Computed values

- amorphous InGaZnO4 of low density (5.24 g/cm³), O atom (neighbours Ga at 1.75 Å (which has 3 O), Ga at 1.90 Å (4 O), Zn at 1.96 Å (4 O); 2.95 Å from the defect) at an O vacancy (charge +2; the missing O was bonded to 2 In and 1 Ga; nearest metals In at 2.4 Å, Ga at 2.5 Å, In at 2.6 Å, Ga at 3.2 Å and In at 3.4 Å): HSE06 ΔSCF on r2SCAN geometries (remark: not checked against measurements; a learned potential made the glass; without the cell's charged background, about 0.2 eV higher per unit of positive charge) O 1s BE shift vs. mean O BE of the defect-free film 1.38 eV
- alpha-quartz SiO2 (P3221), As on Si's site next to interstitial O, charge +1, atom: O with 1 O at 1.48 Å and 1 As at 1.73 Å, part of the defect: PBEsol ΔSCF on r2SCAN geometries (remark: such values missed their lab check; less sure, as charge may have moved towards the hole) binding-energy shift of the O 1s photoemission peak from its position in the defect-free material 2.80 eV
- SiO2 on Si0.75Ge0.25(001) biaxially strained to the Si lattice constant, O atom (bonded to 2 Si at 1.65 Å with an angle of 150°; 3.8 Å from the defect's centre; 0.2 Å into the Si0.75Ge0.25 from the interface) at interstitial H (charge +1; 3.8 Å into the Si0.75Ge0.25 from the interface) in a stack: HSE06 ΔSCF (remark: atoms' shifts narrowly missed their lab check; one small model of the interface; the alloy is an ordered stand-in) O 1s CLS vs. the same atom with the defect absent 0.43 eV
- a-InGaZnO (In:Ga:Zn = 2:1:2), O atom (neighbours Ga at 1.82 Å (which has 4 O), Ga at 1.92 Å (5 O), Zn at 1.92 Å (4 O)), defect-free, quenched sample 1: HSE06 ΔSCF on r2SCAN geometries (remark: not checked against measurements; a learned potential made the glass) O 1s BE shift vs. mean O BE of the defect-free film 0.48 eV
- monoclinic ZrO2(010) between TiN(001) electrodes with 5.5 more O per nm², O atom (bonded to 3 Zr at 2.08 to 2.16 Å; 4.2 Å into the monoclinic ZrO2(010) from the electrode's outer plane) in a stack: PBEsol ΔSCF on r2SCAN geometries (remark: atoms' shifts narrowly missed their lab check; one small model of the interface; the shift's zero is unsure by a few tenths of an eV) oxygen 1s binding energy minus its average over the monoclinic ZrO2(010) region 3 to 5.5 Å away from the metal -0.31 eV, oxygen 1s chemical shift excluding final-state screening, referred to the average photoemission line in monoclinic-phase ZrO2(010) between 3 and 5.5 Å from the metal -0.27 eV, final-state component of ΔEB(O 1s) relative to the average over sites 3–5.5 Å from the metal in monoclinic ZrO2(010) -0.04 eV
- amorphous In-Ga-Zn oxide (In:Ga:Zn = 4:2:3), O atom (neighbours Ga at 1.83 Å (which has 4 O), In at 2.19 Å (6 O), In at 2.24 Å (6 O), Zn at 2.33 Å (5 O)), defect-free, quenched sample 3: LAK ΔSCF on r2SCAN geometries (remark: not checked against measurements; a learned potential made the glass) O 1s BE shift vs. mean O BE of the defect-free film 0.08 eV
- hydroxylated hexagonal La2O3(0001), with 10.0 OH per nm², surface O atom (bonded to 2 La, and to Zr of the adsorbate; level with the adsorbate-free surface's top heavy atom) beside the adsorbed product of the step O-H* + ZrCp(NMe2)3 → O-Zr(C5H5)(NMe2)2* + HNMe2, coverage 0.83 per nm²: PBEsol ΔSCF on r2SCAN+rVV10 geometries (remark: its lab check passed, but had no case like this; one of several forms of this termination; the surface is metastable, as it has a lower form; the substrate's O line converged slowly; the product may have lower forms; a little less sure, as it converged slowly) binding energy offset of the oxygen 1s photoemission peak from the substrate's own peak 0.54 eV
- W(110)/a-HfO2/W(110) (+6.2 O/nm²), O atom (bonded to 4 Hf at 2.09 to 2.26 Å; 3.6 Å into the amorphous HfO2 from the electrode's outer plane) in a stack: r2SCAN ΔSCF (remark: atoms' shifts narrowly missed their lab check; one small model of the interface; the stack has a lower, rebuilt form; the shift's zero is unsure by a few tenths of an eV) O 1s BE shift (reference: mean peak position in amorphous HfO2, 3–5.5 Å from the metal) -0.04 eV
- a-InGaZnO (In:Ga:Zn = 2:1:1), O atom (neighbours Zn at 1.99 Å (which has 4 O), In at 2.08 Å (5 O), In at 2.08 Å (5 O); 2.75 Å from the defect) at an O vacancy (charge 0; the missing O was bonded to 1 In and 2 Ga; nearest metals Ga at 1.6 Å, Ga at 1.6 Å, In at 2.1 Å, Zn at 3.2 Å and In at 3.2 Å): r2SCAN ΔSCF (remark: not checked against measurements; a learned potential made the glass) O 1s BE shift vs. mean O BE of the defect-free film -0.12 eV
- amorphous Ga-Zn oxide (Ga:Zn = 1:1), O atom (neighbours Ga at 1.85 Å (which has 3 O), Ga at 1.88 Å (4 O), Zn at 1.92 Å (3 O); 2.8 Å from the defect) at an O vacancy (charge 0; the missing O was bonded to 2 Ga and 2 Zn; nearest metals Zn at 1.7 Å, Ga at 1.8 Å, Ga at 1.8 Å, Zn at 2.6 Å and Zn at 3.1 Å): HSE06 ΔSCF on r2SCAN geometries (remark: not checked against measurements; a learned potential made the glass) O 1s BE shift vs. mean O BE of the defect-free film 0.76 eV
- amorphous oxide of In and Zn in the atomic ratio 1:1, O atom (neighbours In at 2.09 Å (which has 6 O), In at 2.14 Å (6 O), In at 2.23 Å (5 O); 2.82 Å from the defect) at interstitial H (charge -1; as H on metal; nearest metals Zn at 1.7 Å, In at 1.9 Å, Zn at 2.5 Å, Zn at 3.2 Å and In at 3.3 Å): LAK ΔSCF on r2SCAN geometries (remark: not checked against measurements; a learned potential made the glass; usually not the lowest form at this charge; without the cell's charged background, about 0.2 eV higher per unit of positive charge) O 1s BE shift vs. mean O BE of the defect-free film -0.78 eV
- Al2O3-covered, cation-terminated In0.5Ga0.5As(001), O atom (bonded to 3 Al at 1.78 to 1.79 Å; 2.5 Å from the defect's centre; 5.7 Å into the amorphous Al2O3 from the interface) at an O vacancy (charge +2; 4.5 Å into the amorphous Al2O3 from the interface) in a stack: r2SCAN ΔSCF on HSE06 geometries (remark: atoms' shifts narrowly missed their lab check; one small model of the interface; the alloy is an ordered stand-in) O 1s XPS peak shift toward higher binding energy from the average position inside the amorphous Al2O3 before the defect is introduced 1.65 eV
- monoclinic HfO2(010) between Pt(111) electrodes, O atom (bonded to 4 Hf at 2.07 to 2.33 Å; 4.1 Å into the monoclinic HfO2(010) from the electrode's outer plane) in a stack: r2SCAN ΔSCF (remark: atoms' shifts narrowly missed their lab check; one small model of the interface; the shift's zero is unsure by a few tenths of an eV) oxygen 1s binding energy minus its average over the monoclinic HfO2(010) region 3 to 5.5 Å away from the metal 0.29 eV
- a-InGaZnO (In:Ga:Zn = 3:1:1), O atom (of a hydroxyl; neighbours Ga at 2.15 Å (which has 5 O), In at 2.16 Å (5 O); H at 0.967 Å; 0.97 Å from the defect) at interstitial H (charge +1; as a hydroxyl; nearest metals Ga at 2.6 Å, In at 2.6 Å, In at 2.6 Å, In at 3.0 Å and Zn at 3.2 Å): LAK ΔSCF on r2SCAN geometries (remark: a learned potential made the glass; without the cell's charged background, about 0.2 eV higher per unit of positive charge) O 1s BE shift vs. mean O BE of the defect-free film 2.13 eV
- hydroxyl-covered monoclinic HfO2(-111) with OH densities of 2.3 nm⁻² (terminal) and 2.3 nm⁻² (bridging), O atom (bonded to C and Si; accepting an H bond from O) of intact adsorbed Si(nPr)(OMe)3, coverage 0.76 per nm²: HSE06 ΔSCF on r2SCAN+rVV10 geometries (remark: not checked against measurements) core-level O 1s binding-energy shift (relative to O bonded to C and Si in gaseous Si(nPr)(OMe)3) -0.52 eV
- amorphous oxide of Ga and Zn in the atomic ratio 1:5, O atom (of a hydroxyl; neighbours Zn at 1.98 Å (which has 4 O), Zn at 2.02 Å (4 O), Zn at 2.06 Å (4 O); H at 0.970 Å; 0.97 Å from the defect) at interstitial H (charge -1; as a hydroxyl; nearest metals Zn at 2.5 Å, Zn at 2.5 Å, Zn at 2.6 Å, Zn at 2.6 Å and Zn at 3.1 Å): r2SCAN ΔSCF (remark: a learned potential made the glass; metals trap two of the electrons, and in HSE06 such forms are almost never as stable as charge +1; includes a lasting rearrangement of the glass; without the cell's charged background, about 0.2 eV higher per unit of positive charge) O 1s BE shift vs. mean O BE of the defect-free film 1.93 eV
- amorphous HfO2 on monolayer MoS2, O atom (bonded to 1 H at 1.01 Å and 3 Hf at 2.23 to 2.28 Å; bonded to the added H; 3.7 Å into the amorphous HfO2 from the interface) at interstitial H (charge +1; 3.7 Å into the amorphous HfO2 from the interface) in a stack: HSE06 ΔSCF on HSE06+D3(BJ) geometries (remark: atoms' shifts narrowly missed their lab check; one small model of the interface) O 1s CLS vs. the same atom with the defect absent 1.79 eV
- β-Ga2O3 (#12), Mg–vacancy complex (Mg_Ga–V_O), charge -1, on the O site with 3 Ga at 1.84 to 1.94 Å and the Ga site with 6 O at 1.94 to 2.07 Å, atom: O with 2 Ga at 1.81 to 1.91 Å and 1 Mg at 1.97 Å, 2.0 Å from the defect: PBEsol ΔSCF on r2SCAN geometries (remark: such values missed their lab check) oxygen 1s core-electron binding energy minus its value at the same site in the defect-free lattice -0.76 eV, O 1s core-level shift with respect to the site-averaged pristine bulk value -0.98 eV
- wurtzite GaN (#186), Al–O complex (Al_Ga–O_N), charge +1, atom: O with 1 Al at 1.90 Å and 3 Ga at 2.06 to 2.08 Å, part of the defect: r2SCAN ΔSCF (remark: such values missed their lab check) O 1s core-level binding energy shift relative to substitutional O on the N site in charge state +1 0.13 eV, O 1s BE shift due to initial-state effects, relative to the O-on-N defect at q = +1 -0.01 eV, final-state component of the O 1s CLS (vs. O_N with q = +1) 0.14 eV
- monoclinic HfO2(001) film on an amorphous SiO2 substrate, O atom (bonded to 1 H at 0.96 Å and 3 Hf at 2.18 to 2.28 Å; bonded to the added H; 4.5 Å into the monoclinic HfO2 from the interface) at interstitial H (charge +1; 4.8 Å into the monoclinic HfO2 from the interface) in a stack: PBEsol ΔSCF on HSE06 geometries (remark: atoms' shifts narrowly missed their lab check; one small model of the interface) O 1s CLS vs. the same atom with the defect absent 2.30 eV, O 1s chemical shift due to initial-state effects, relative to the same atom in the defect-free system 1.58 eV, final-state contribution to the O 1s core-level shift relative to the same atom without the defect 0.72 eV
- pristine CoSi2(111) terminated by a complete Si–Co–Si triple layer, O atom (in CO; bonded to C) of reacted Mo(CO)6 (split into C5MoO5 (on Co and Si) and CO (on Co)), coverage 0.91 per nm²: RPBE ΔSCF on r2SCAN+rVV10 geometries (remark: not checked against measurements; other products may be lower) O 1s binding energy plus the adsorbate-free surface's work function, minus the 1s binding energy of O bonded to C in gaseous hexacarbonylmolybdenum -2.61 eV
- amorphous oxide of Ga and Zn in the atomic ratio 2:1, hydroxyl's O at interstitial H (charge -1; with two electrons trapped on metals): r2SCAN ΔSCF (remark: a learned potential made the glass; without the cell's charged background, about 0.2 eV higher per unit of positive charge; most sites include a lasting rearrangement of the glass; most sites are probably less stable than at charge +1) avg. ΔBE(O 1s) (6 sites, vs. mean O BE of the defect-free film) 1.04 eV, shift in O 1s core-electron binding energy (ΔCEBE) from the O average of the film without defects, minimum of 6 sites 0.54 eV, ΔBE(O 1s) relative to the O mean in the defect-free film (max of 6 sites) 1.53 eV
- SiO2 on Si0.5Ge0.5(001) biaxially strained to the Si lattice constant, O atom (bonded to 2 Si at 1.59 to 1.65 Å with an angle of 163°; 1.6 Å from the defect's centre; 0.4 Å into the amorphous SiO2 from the interface) at a Si dangling bond (backed by one Ge, one O and one Si) (charge +1; 1.0 Å into the Si0.5Ge0.5 from the interface) in a stack: HSE06 ΔSCF (remark: atoms' shifts narrowly missed their lab check; one small model of the interface; the alloy is an ordered stand-in) O 1s XPS peak shift toward higher binding energy from the average position inside the amorphous SiO2 before the defect is introduced -0.19 eV
- cubic Y2O3, F–vacancy complex (F_O–V_O), charge +1, atom: O with 4 Y at 2.22 to 2.32 Å, 2.9 Å from the defect: r2SCAN ΔSCF (remark: such values missed their lab check) binding-energy shift of the O 1s photoemission peak from its position in the defect-free material 0.38 eV, initial-state O 1s binding-energy shift with respect to the pristine crystal 0.45 eV, final-state contribution to the O 1s core-level shift relative to the perfect crystal -0.07 eV